How well do first-principles methods describe CsMoO3(IO3) (Pna21)?

### Band gap
| source | value | notes |
|---|---|---|
| r2SCAN | 2.86 eV | calculated |
| an optimally tuned hybrid with spin-orbit coupling | 4.65 eV | calculated |
| HSE06 | 3.79 eV | calculated |
| lab | 3.1 eV | approximate |